Calculated properties

r2SCAN meta-GGA run on KBe2B3O7 in C2/c, at 600 K finished: percent of heat-carrying phonon scattering due to four-phonon processes = 21, percentage of κ_lat carried by phonon coherences = 29
r2SCAN with HSE06 band edges run on orthorhombic-I hafnium oxide in Pbca, zirconium-on-hafnium substitution, at the chemical potential limit most favorable to the defect (remark: further charges may be stable) finished: defect formation energy at mid-gap = 0.05 eV